## [Co(NH₃)₂(OH)(H₂O)₃]⁺ cation in water, octahedral structure, 2S + 1 = 4
B3LYP-D4/C-PCM with no outer waters results
d(Co–NH3): 2.169 Å
Co–OH bond length: 1.970 Å
r_min(Co–O_water): 2.223 Å
maximum Co–O(water) bond length: 2.245 Å